First-principles data

Crystal  Space group  System  Functional  Cell volume per atom [A^3/atom]
orthorhombic Ga2AlAs3  Imm2  under biaxial strain of +2% in the (001) plane  LDA  23